We ran DFT-HSE06 on F on O's site next to a vacancy of O in monoclinic HfO2 (P21/c) (on the O site with 3 Hf neighbours at a mean 2.08 Å and the O site with 3 Hf neighbours at a mean 2.08 Å, net spin 1 μB at charge +2 and 0 μB at charge +1, in a metastable form at charge +1) (remark: the pair isn't bound at some charges; the host also self-traps holes; such barriers missed their lab check, and real ones can be far lower) and found that its ΔEb for hole capture, q = +1 (classical, from potential energy curves along the configuration coordinate) is 1.93 eV and its Marcus activation energy for hole capture by the defect in charge state +1 is 1.94 eV.
When Ag_i in 4H-SiC (P6_3mc) (overall spin moment 0 μB when the defect charge is +1, 1 μB when it is 0) is calculated with DFT-HSE06 (remark: one charge is never the lowest (negative U); one vibration describes it poorly; from an extrapolated curve; such barriers missed their lab check, and real ones can be far lower), the classical barrier to electron trapping by the defect in charge state +1, from configuration-coordinate curves is 0.23 eV, the Eb (Marcus), electron capture, q = +1 is 0.04 eV and the Marcus activation energy for hole capture by the defect in charge state 0 is 0.39 eV.
When the As_Si–Se_Si pair in diamond cubic Si (Fd-3m) (overall spin moment 0 μB when the defect charge is +1, 1 μB when it is 0) is calculated with DFT-HSE06 (remark: from an extrapolated curve; such barriers missed their lab check, and real ones can be far lower), the classical barrier to electron trapping by the defect in charge state +1, from configuration-coordinate curves is 0.08 eV.
When H_i in beta-Si3N4 (P6_3/m) (overall spin moment 1 μB when the defect charge is 0, 0 μB when it is -1, metastable arrangement when it is 0) is calculated with HISS (remark: one charge is never the lowest (negative U); from an extrapolated curve; such barriers missed their lab check, and real ones can be far lower), the ΔEb for hole capture, q = -1 (classical, from potential energy curves along the configuration coordinate) is 0.12 eV.
When V_Si in alpha-quartz SiO2 (P3_221) (overall spin moment 1 μB when the defect charge is -3, 0 μB when it is -4, metastable arrangement when it is -4) is calculated with DFT-HSE06 (remark: an unsure charge correction; one vibration describes it poorly; such barriers missed their lab check, and real ones can be far lower), the classical barrier to electron trapping by the defect in charge state -3, from configuration-coordinate curves is 0.01 eV and the Eb (Marcus), electron capture, q = -3 is 0.07 eV.
When Ag_Ga in wurtzite GaN (overall spin moment 1 μB when the defect charge is -1, 0 μB when it is -2, metastable arrangement when it is -1) is calculated with DD-r2SCAN (remark: from an extrapolated curve; such barriers missed their lab check, and real ones can be far lower), the ΔEb for hole capture, q = -2 (classical, from potential energy curves along the configuration coordinate) is 1.57 eV.
When Re on Zr's site in monoclinic ZrO2 (P21/c) (net spin 1 μB at charge +2 and 2 μB at charge +1) is calculated with DFT-HSE06 (remark: the host also self-traps holes; from an extrapolated curve; such barriers missed their lab check, and real ones can be far lower), the ΔEb for hole capture, q = +1 (classical, from potential energy curves along the configuration coordinate) is 0.35 eV.